Simulation summary

Within DFT (LDA), AlSe (aluminum monoselenide) (P63mc, no. 186) is found to have a calculated min. direct gap of 1.990 eV.